Computed values

| Compound | Space group | Method | Shear modulus (Hill average) [GPa] | Young's modulus (Hill average) [GPa] | Elastic constant C11 [GPa] | Elastic constant C12 [GPa] | Elastic constant C13 [GPa] | Elastic constant C33 [GPa] |
|---|---|---|---|---|---|---|---|---|
| In2Ga3N5 | #119 | SevenNet-l3i5 (machine-learned potential) | 68.95 | 179.9 | 273.2 | 60.67 | 126.3 | 206.9 |